DFT results

| compound | space group | case | functional | result |
|---|---|---|---|---|
| ordered Ba<sub>0.5</sub>Ca<sub>0.5</sub>F<sub>2</sub> (11-20) surface | No. 166 | 8.3 Å thin film | DFT-PBEsol | mean nearest-neighbour (NN) spacing 2.347 Å; extent of the slab's atomic coordinates along the surface normal 6.354 Å; minimum atomic pair distance r<sub>min</sub> 2.249 Å |
| tetragonal γ-AlLiO<sub>2</sub> (001) surface | - | 7.9 Å thin film | DFT-PBE | mean nearest-neighbour (NN) spacing 1.764 Å; extent of the slab's atomic coordinates along the surface normal 6.444 Å; minimum atomic pair distance r<sub>min</sub> 1.674 Å |
| NiGe | - | film, in (100) orientation,, about 8 Å thick, with silicon in place of the outermost germanium | DFT-PBE | mean nearest-neighbour (NN) spacing 2.332 Å; thickness between the outermost atoms 6.915 Å; separation between a replacement atom and the closest atom in the rest of the thin film 2.302 Å |
| LiYAlSi2 | Imm2 | (100) surface, 6.0 Å film | DFT-PBE | mean nearest-neighbour (NN) spacing 2.623 Å; extent of the slab's atomic coordinates along the surface normal 4.218 Å; minimum atomic pair distance r<sub>min</sub> 2.381 Å |
| B20 CoSi (001) surface | - | 11.1 Å thin film | DFT-PBE | mean nearest-neighbour (NN) spacing 2.318 Å; extent of the slab's atomic coordinates along the surface normal 9.604 Å; minimum atomic pair distance r<sub>min</sub> 2.292 Å |
| akimotoite (MgSiO3) | R-3 | (10-11) surface, 11.7 Å film | DFT (LDA) | mean nearest-neighbour (NN) spacing 1.769 Å; extent of the slab's atomic coordinates along the surface normal 11.22 Å; minimum atomic pair distance r<sub>min</sub> 1.614 Å |
| β-ZrNBr | - | nanosheet, 3-layer-thick film | PBE+D3(BJ) | mean nearest-neighbour (NN) spacing 2.390 Å; thickness between the outermost atoms 26.05 Å; mean interlayer distance 9.743 Å |
| L1₂-ordered Pt<sub>3</sub>Ag (111) surface | - | 6.8 Å thin film | DFT-PBEsol | mean nearest-neighbour (NN) spacing 2.751 Å; extent of the slab's atomic coordinates along the surface normal 4.968 Å; minimum atomic pair distance r<sub>min</sub> 2.741 Å |
| HfTiGe2Si2 | F222 | (110) surface, 4.4 Å film | DFT-PBE | mean nearest-neighbour (NN) spacing 2.486 Å; extent of the slab's atomic coordinates along the surface normal 3.778 Å; minimum atomic pair distance r<sub>min</sub> 2.431 Å |
| CrB-type NiB (001) surface | - | 8.9 Å thin film | DFT-PBEsol | mean nearest-neighbour (NN) spacing 1.927 Å; extent of the slab's atomic coordinates along the surface normal 7.332 Å; minimum atomic pair distance r<sub>min</sub> 1.787 Å |
| InTaS<sub>2</sub> (11-20) surface | No. 187 | 9.8 Å thin film | DFT-PBEsol | mean nearest-neighbour (NN) spacing 2.511 Å; extent of the slab's atomic coordinates along the surface normal 8.442 Å; minimum atomic pair distance r<sub>min</sub> 2.345 Å |
| SnSi<sub>2</sub>CGe<sub>2</sub> (100) surface | No. 44 | 3.8 Å thin film | DFT-PBE | mean nearest-neighbour (NN) spacing 2.057 Å; extent of the slab's atomic coordinates along the surface normal 3.030 Å; minimum atomic pair distance r<sub>min</sub> 1.813 Å |